DFT results

We ran r2SCAN meta-GGA on a two-dimensional crystal of orthorhombic GaAlS3 (Cmc21) (2 layers thick) and found that its CBM effective mass is 0.34 m0.
We ran r2SCAN meta-GGA on tetragonal NaCuC2 (P4/mmm) and found that its CBM effective mass is 0.34 m0.